Computed values

formula & space group & functional & min. phase-matched λ$_{2ω}$ [nm] & birefringence (λ = 1064 nm) & walk-off angle ρ for the best phase-matched direction at 1064 nm [°] \\
\hline
Pb(PF6)2 & P-4m2 & crystal optics for second-harmonic generation (r2SCAN+rVV10's bands, shifted to HSE06's gap) & 388 & 0.015 & 0.6 \\